First-principles data

H-transfer step from adsorbed CH3C(O)2CHC(CH)O to the Ru(10-11) surface, CH3C(O)2CHC(CH)O* → CH3C(O)2CHC(C)O* + H*
functional: r²SCAN+rVV10//rev-vdW-DF2
remark: not checked against measurements
reaction energy with each species adsorbed separately: -0.65 eV

Re(0001) with 1.0×10¹⁴ F/cm² on its terrace, etch step *ReF4 + *F → ReF5(g) (the Re is an adatom, and takes F from the terrace), 1.05 nm² supercell
functional: r²SCAN+rVV10
remark: not checked against measurements; the open-shell product is less sure
energy of reaction with the products at infinite separation: 4.24 eV
E_des of the gaseous product: 3.64 eV
product desorption energy, starting from its lowest-energy adsorption mode found: 4.01 eV

methyl-terminated amorphous SiO2 with residual OH (2.8 Si-CH3 and 1.4 OH per nm²), a model of SiOCH, reaction O-[C3H9Si]* + Ta(NMe2)5 → O-Ta(NMe2)4* + [C3H9Si]NMe2 (Ta(NMe2)5 = pentakis(dimethylamido)tantalum) at a full inhibitor layer of (dimethylamino)trimethylsilane (bound by SiMe3(NMe2) + H* → SiC3H9* + C2H7N; 0.7 per nm²), surface cell area 1.45 nm²
functional: optB88-vdW//r²SCAN+rVV10
remark: not checked against measurements; one patch of a glass that a learned potential made; the separated products may be too high; the slab may have a lower form
net reaction energy with reactants and products at infinite separation: -0.57 eV

H-transfer step from adsorbed CH3CNH to the Rh(111) surface, CH3CNH* → CH2CNH* + H*
functional: RPBE//rev-vdW-DF2
remark: not checked against measurements
reaction energy with each species adsorbed separately: 0.35 eV

Co(PF3)2* → Co(PF3)* + PF3* on Co(0001)
functional: optB88-vdW//rev-vdW-DF2
remark: this method puts whole depositions too far uphill; a bond is so stretched that an adsorbate may be little more than its pieces; a ligand is bound by another atom than usual
reaction energy with each species adsorbed separately: -0.10 eV

Si(100) 2×1 with both atoms of every dimer bearing one F, etch step (*Ge)SiF3 + F(g) → *Ge• + SiF4(g) (F• breaking the last Si-Ge back bond, from the Si side; once the site has reacted with 2 F2; Ge in place of two of the site's Si neighbours), 1.18 nm² supercell
functional: rev-vdW-DF2//r²SCAN+rVV10
remark: not checked against measurements; other bonds change too
reaction energy ΔE = E(separated products) − E(separated reactants): -4.61 eV
ΔE from separated reactants to adsorbed products, prior to desorption: -4.98 eV
E_des of the gaseous product: 0.36 eV

the reaction SiH3F* → SiH2F* + H* on Ni-terminated δ-Ni2Si(100) (axes b < a < c)
functional: RPBE//rev-vdW-DF2
remark: not checked against measurements
reaction energy with each species adsorbed separately: -0.31 eV

ring opening of adsorbed cyclo[CCHCHCHCHCH] to CHCHCHCHCHC* on Ni(111)
functional: RPBE//rev-vdW-DF2
remark: not checked against measurements
reaction energy with each species adsorbed separately: 0.20 eV

amorphous TiO2 with 4.1×10¹⁴ OH/cm², reaction O-[C3H9Si]* + Hf(NMe2)4 → O-Hf(NMe2)3* + [C3H9Si]NMe2 (Hf(NMe2)4 = tetrakis(dimethylamido)hafnium) at a full inhibitor layer of (dimethylamino)trimethylsilane (bound by SiMe3(NMe2) + H* → SiC3H9* + C2H7N; 3.4 per nm²), less one molecule per cell,, surface cell area 1.46 nm²
functional: rev-vdW-DF2//r²SCAN+rVV10
remark: not checked against measurements; one patch of a glass that a learned potential made
energy of the adsorbed products relative to the separated reactants: -0.20 eV
net reaction energy with reactants and products at infinite separation: -0.37 eV

native oxide of tungsten, modeled as amorphous WO3 with 4.1 OH per nm², reaction HfI4 → HfI3* + I*, surface cell area 1.46 nm²
functional: r²SCAN+rVV10
remark: not checked against measurements; one patch of a glass that a learned potential made
energy of the adsorbed products relative to the separated reactants: -1.25 eV

CHCHCCHCH* → CHCHC* + C2H2* on Mo(110)
functional: optB88-vdW//rev-vdW-DF2
remark: not checked against measurements
reaction energy with each species adsorbed separately: -0.68 eV

C2H5* → CH3CH* + H* on Al/Sc-terminated Al3Sc(111)
functional: r²SCAN+rVV10//rev-vdW-DF2
remark: not checked against measurements
reaction energy with each species adsorbed separately: -0.41 eV

the reaction Al(N(CH3)2)3* → Al(N(CH3)2)2* + N(CH3)2* on Al-terminated θ-CuAl2(001)
functional: RPBE//rev-vdW-DF2
remark: this method puts whole depositions too far uphill
reaction energy with each species adsorbed separately: 0.04 eV

loss of one H atom from adsorbed SiHN(CH3)2 to the surface, forming SiN(CH3)2* and H*, on Si-terminated Mo3Si(110)
functional: r²SCAN+rVV10//rev-vdW-DF2
remark: not checked against measurements
reaction energy with each species adsorbed separately: 0.28 eV

CHCCHO + O → CHCCO + OH reaction with all species adsorbed on Cu(111)
functional: r²SCAN+rVV10//rev-vdW-DF2
remark: not checked against measurements
reaction energy with each species adsorbed separately: -0.17 eV

SiCl2I2* → SiCl2I* + I* on the Si-terminated tetragonal MoSi2(112) surface
functional: RPBE//rev-vdW-DF2
remark: not checked against measurements; an adsorbate has partly split
reaction energy with each species adsorbed separately: -1.58 eV

the reaction Ta(NH2)(HI)I3* → Ta(NH2)I3* + HI* on N-terminated ε-TaN(10-11)
functional: rev-vdW-DF2
remark: this method puts whole depositions too far uphill
reaction energy with each species adsorbed separately: -1.20 eV

bare C54-TiSi2(001), reaction Ru(tmm)(CO)3 → Ru(tmm)(CO)2* + CO* (Ru(tmm)(CO)3 = tricarbonyl(trimethylenemethane)ruthenium) at a full inhibitor layer of pyridine (bound by pyridine → C5H4N* + H*; 3.8 per nm²), less one molecule per cell,, 1.57 nm² cell
functional: r²SCAN+rVV10
remark: not checked against measurements; the slab has a lower form
energy of the adsorbed products relative to the separated reactants: -0.02 eV

Cl-transfer step from adsorbed SiH2Cl to the W(110) surface, SiH2Cl* → SiH2* + Cl*
functional: RPBE//rev-vdW-DF2
remark: not checked against measurements
reaction energy with each species adsorbed separately: -0.55 eV

β-Si3N4(0001) with surface group densities of 6.0 nm⁻² (OH) and 6.0 nm⁻² (NH), reaction Ru(acac)2(CO)2 → Ru(acac)2(CO)* + CO (Ru(acac)2(CO)2 = bis(acetylacetonato)dicarbonylruthenium), surface cell area 1.50 nm²
functional: r²SCAN+rVV10
remark: not checked against measurements; the slab has a lower form
energy of the adsorbed products relative to the separated reactants: 0.34 eV
net reaction energy with reactants and products at infinite separation: 0.54 eV
by-product desorption energy: 0.20 eV

hydroxyl-terminated α-Al2O3(0001), 15.3 bridging OH per nm², reaction O-H* + B2H6 → O-B2H5* + H2 (first ligand exchange), 1.37 nm² supercell
functional: rev-vdW-DF2//r²SCAN+rVV10
remark: not checked against measurements; other bonds change too
net reaction energy including product desorption, from separated reactants to separated products: 0.86 eV
energy of the adsorbed products relative to the separated reactants, before desorption: 0.75 eV
product desorption energy: 0.11 eV

TiN(111) terminated by a full O overlayer where the next N plane would sit, with one H per three O, reaction O-H* + HfCp2Me2 → O-Hf(C5H5)Me2* + CpH (HfCp2Me2 = bis(cyclopentadienyl)dimethylhafnium), surface cell area 0.93 nm²
functional: RPBE//r²SCAN+rVV10
remark: not checked against measurements
energy of the adsorbed products relative to the separated reactants: 0.42 eV
net reaction energy with reactants and products at infinite separation: 0.23 eV
by-product desorption energy: -0.20 eV

otherwise clean Si(001)-(2×1) with rebonded SB step edges, reaction H* + H* → H2(g) (recombinative desorption) at two neighbouring rebonded atoms at a step's foot (Si-H and Ge-H), 4.73 nm² supercell
functional: rev-vdW-DF2//r²SCAN+rVV10
remark: not checked against measurements; a structure isn't fully relaxed; the steps were kept buckled, though a level form with spins is lower in some methods
E_rxn to fully separated products: 1.43 eV
reaction energy with products still adsorbed: 1.37 eV
product desorption energy: 0.06 eV

amorphous HfO2 with 6.7×10¹⁴ OH/cm², reaction toluidine → toluidine* (which only swaps a proton with the surface; toluidine = p-toluidine), surface cell area 1.19 nm²
functional: optB88-vdW//r²SCAN+rVV10
remark: not checked against measurements; one patch of a glass that a learned potential made; other bonds change too; the step only swaps a proton, and leaves the molecule whole
energy of the adsorbed products relative to the separated reactants: -1.58 eV